DFT results

Hg2ZnTe3 (C2) was studied in PBE (remark: doubtful), where its direction-averaged hole mass m$_h$ (harmonic mean) equals 0.520 m_e.

Within PBE, tetragonal HZO (HfZrO$_4$) (P-4m2, no. 115) (uniaxial [110] strain of +3%, laterally clamped) (remark: doubtful) is found to have a direction-averaged hole mass m$_h$ (harmonic mean) of 1.465 m_e.

Within r2SCAN+D3(BJ), trigonal GeSSe (P3m1, no. 156) (remark: doubtful: the gap is so narrow that the bands may be inverted) is found to have a direction-averaged hole mass m$_h$ (harmonic mean) of 0.500 m_e.

tetragonal InYF$_6$ (P4/mmm, no. 123) (under biaxial strain of -0.75% in the (110) plane) was studied in r²SCAN (remark: doubtful), where its direction-averaged hole mass m$_h$ (harmonic mean) equals 3.536 m_e.

wurtzite AlP (P63mc) was studied in r²SCAN, where its direction-averaged hole mass m$_h$ (harmonic mean) equals 0.460 m_e, its isotropic shear modulus μ (Hill approximation) equals 49.92 GPa, its Young's modulus (Voigt–Reuss–Hill average) equals 126.5 GPa, its C11 equals 163.8 GPa and its C12 equals 61.63 GPa.

Within PBE, a sheet of BiAsSe$_2$Te (in-plane ε$_{xx}$ = ε$_{yy}$ = +2%) (remark: doubtful) is found to have a direction-averaged hole mass m$_h$ (harmonic mean) of 0.662 m_e.

Within PBE, monoclinic hafnium titanate (HfTiO$_4$) (Cm, no. 8) (under biaxial strain of +1% in the (010) plane) (remark: doubtful) is found to have a direction-averaged hole mass m$_h$ (harmonic mean) of 5.866 m_e.

Within r²SCAN, Li5F3Cl2 (R-3m) (at 3 GPa) is found to have a direction-averaged hole mass m$_h$ (harmonic mean) of 0.840 m_e.

ZrSiC2 (P63mc) was studied in PBE, where its direction-averaged hole mass m$_h$ (harmonic mean) equals 1.004 m_e.

trigonal Mo$_2$W$_2$SeTe$_7$ (P3m1, no. 156) (-3% biaxial (0001) strain at constant perpendicular cell length) was studied in rev-vdW-DF2 (remark: doubtful), where its direction-averaged hole mass m$_h$ (harmonic mean) equals 0.728 m_e and its strain energy E$_s$ equals 25.01 meV atom⁻¹.

Li2TaSbO6 (R-3) was studied in PBE, where its direction-averaged hole mass m$_h$ (harmonic mean) equals 2.270 m_e, its isotropic shear modulus μ (Hill approximation) equals 102.5 GPa, its Young's modulus (Voigt–Reuss–Hill average) equals 249.6 GPa, its C11 equals 271.1 GPa and its C12 equals 57.39 GPa.

monoclinic Ga$_5$P$_2$As$_3$ (Cm, no. 8) was studied in PBEsol, where its direction-averaged hole mass m$_h$ (harmonic mean) equals 0.128 m_e.